Relaxed structures from a DFT study of a free-standing (011) film of 8 cation layers cut from polar orthorhombic (Pca21) HfO2; polar axis c, with 1 × (O replaced by NH) on each face per 37 Å² cell

They can include metastable forms, forms that only their symmetry keeps from distorting, and reference structures, such as a clean host or a free molecule. Many lattices were held, and may come from another functional. Learned potentials proposed many of the starting structures, and made any amorphous part.

A film (2 H, 16 Hf, 2 N and 30 O atoms), relaxed in r2SCAN+rVV10:
50
Lattice="5.2247 0 0 0 7.1084 0 0 0 27.9" pbc="T T F"
H 3.109 4.213 6.979
O 4.277 1.682 7.399
O 1.557 1.692 7.503
O 3.767 4.531 7.603
O 1.129 5.217 7.659
Hf 0.306 0.014 7.809
Hf 0.318 3.28 7.976
Hf 2.997 1.575 9.1
N 4.108 6.821 9.159
O 1.492 0.063 9.437
Hf 2.586 5.337 9.423
O 1.801 3.349 9.491
O 4.509 2.93 9.615
O 3.791 5.041 11.063
O 1.218 5.33 11.102
Hf 5.076 6.968 11.122
O 3.378 1.158 11.199
Hf 0.192 3.519 11.381
O 0.791 1.558 11.648
O 4.164 3.321 12.924
O 1.579 3.552 12.933
Hf 2.52 1.695 12.976
Hf 2.83 5.176 12.977
O 4.516 6.456 13.032
O 1.872 6.873 13.429
O 3.789 1.51 14.615
O 1.195 1.79 14.755
Hf 0.142 7.084 14.828
Hf 5.075 3.367 14.916
O 3.351 4.64 14.88
O 0.762 5.124 15.182
O 3.99 6.826 16.387
Hf 2.718 1.633 16.461
O 1.377 0.012 16.572
Hf 2.398 5.29 16.589
O 4.444 2.797 16.713
O 1.747 3.337 16.966
O 3.789 4.99 18.133
Hf 4.933 6.9 18.335
O 3.26 1.09 18.374
O 1.221 5.39 18.455
Hf 0.147 3.47 18.669
O 0.737 1.471 18.83
Hf 2.721 5.049 19.931
O 3.886 3.207 20.036
Hf 2.381 1.738 20.064
O 4.343 6.406 20.175
N 1.411 3.498 20.307
H 0.846 6.755 20.921
O 1.821 6.888 20.853
